DFT results

## Lu16Pt7Ge8 (Pm)
r2SCAN results
density: 11.61 g/cm³
energy above competing phases: 20 meV/atom
cohesive energy: 5.62 eV/atom
states at Fermi level: 0.25 per eV per atom